First-principles data

orthorhombic Ir2WNbO8 (#65) by DFT-PBEsol => density of states N(E) averaged over approximately E_F ± 0.4 eV 0.320 states/eV per atom
hexagonal MoTi2CN2 (#187), P(N) center, on 1 of 8 sublattice sites by DFT-PBE => density of states N(E) averaged over approximately E_F ± 0.4 eV 0.566 states/eV per atom
C15 Zn2Zr (#227), neutral H(i) center, 24-atom simulation cell by DFT-PBE (remark: doubtful) => density of states N(E) averaged over approximately E_F ± 0.4 eV 0.872 states/eV per atom
trigonal TaSiC2 (#156), neutral V(C) center (site 6 of 6), 36-atom simulation cell by DFT-PBE => density of states N(E) averaged over approximately E_F ± 0.4 eV 0.342 states/eV per atom
tetragonal Al2RhRu (#123) by DFT-r2SCAN (remark: doubtful) => density of states N(E) averaged over approximately E_F ± 0.4 eV 0.360 states/eV per atom
trigonal Mg8Ca3Sr (#156) by DFT-PBE (remark: doubtful) => density of states N(E) averaged over approximately E_F ± 0.4 eV 0.729 states/eV per atom
LiPtAl2 (Fm-3m), neutral Al-on-Pt antisite, 32-atom cell by revTPSS => density of states N(E) averaged over approximately E_F ± 0.4 eV 0.195 states/eV per atom
trigonal SnGe (#156), As(Ge) center (site 2 of 3), on 1 of 12 sublattice sites by DFT (LDA) => density of states N(E) averaged over approximately E_F ± 0.4 eV 0.169 states/eV per atom
Mn3SnN (R-3m), P substituting for N, 1 in 6 by DFT-r2SCAN => density of states N(E) averaged over approximately E_F ± 0.4 eV 0.431 states/eV per atom, M_tot per cell 0.001 Bohr magnetons, largest atomic spin magnetic moment 3.225 Bohr magnetons
hexagonal VWS4 (#187) by r²SCAN+rVV10 => density of states N(E) averaged over approximately E_F ± 0.4 eV 0.161 states/eV per atom, spin polarisation of the electronic states near the Fermi level -38.06 %, largest atomic spin magnetic moment 0.957 Bohr magnetons
tetragonal Cu2Ni2N (#123), Al(Cu) center, Al doping level: 8.33% by DFT-r2SCAN (remark: doubtful) => density of states N(E) averaged over approximately E_F ± 0.4 eV 0.515 states/eV per atom
orthorhombic ZrHfAs4 (#31) by DFT-PBEsol => density of states N(E) averaged over approximately E_F ± 0.4 eV 0.174 states/eV per atom
hexagonal AlNb4C3 (#194) by DFT-PBE => density of states N(E) averaged over approximately E_F ± 0.4 eV 0.296 states/eV per atom
rhombohedral Cr2Ti2ZrN5 (#160), C(N) center (next to 3 Ti and 3 Zr), C doping level: 20% by DFT (LDA) => density of states N(E) averaged over approximately E_F ± 0.4 eV 0.546 states/eV per atom, spin polarisation of the electronic states near the Fermi level 28.05 %, M_tot per cell 4.152 Bohr magnetons, largest atomic spin magnetic moment 2.169 Bohr magnetons
tetragonal Ru2LaSi2 (#139), neutral Si(Ru) center, 25-atom simulation cell by DFT-PBEsol => density of states N(E) averaged over approximately E_F ± 0.4 eV 0.555 states/eV per atom
rhombohedral In3Au2Sb (#160) by DFT-PBEsol => density of states N(E) averaged over approximately E_F ± 0.4 eV 0.365 states/eV per atom
orthorhombic In2NAs (#26) by DFT-PBE => density of states N(E) averaged over approximately E_F ± 0.4 eV 0.076 states/eV per atom
monoclinic PdNi3Si4 (#6) by DFT (LDA) => density of states N(E) averaged over approximately E_F ± 0.4 eV 0.282 states/eV per atom
orthorhombic WGe2SiO8 (#35), neutral V(O) center (site 2 of 4), 24-atom simulation cell by DFT-PBE => density of states N(E) averaged over approximately E_F ± 0.4 eV 0.178 states/eV per atom
ZrN (P63/mmc) by DFT-PBEsol => density of states N(E) averaged over approximately E_F ± 0.4 eV 0.272 states/eV per atom
trigonal NbSiC2 (#156), neutral V(Si) center (site 2 of 2), 32-atom simulation cell by DFT-PBEsol => density of states N(E) averaged over approximately E_F ± 0.4 eV 0.331 states/eV per atom
tetragonal IrWO6 (#123) by DFT-PBEsol => density of states N(E) averaged over approximately E_F ± 0.4 eV 0.408 states/eV per atom
trigonal GaInPSb (#156) by DFT (LDA) => density of states N(E) averaged over approximately E_F ± 0.4 eV 0.179 states/eV per atom
TiMo6 (P-1) by DFT-PBE => density of states N(E) averaged over approximately E_F ± 0.4 eV 0.634 states/eV per atom